DFT results

compound & case & functional & remark & 1σ spread of the O 1s core-level binding-energy shift over 25 sites [eV] \\
\hline
Ga-Zn-O in the amorphous phase (Ga:Zn at. ratio 1:5) & O atom (of those within 4 Å) whose 1s level changes most at an O vacancy holding one H (charge -1; with two electrons trapped on metals) & HSE06 ΔSCF on r²SCAN geometries & not checked against measurements; a learned potential made the glass; some sites may ionize in a larger cell; some sites aren't minima in HSE06; most sites are probably less stable than at charge +1 & 0.51 \\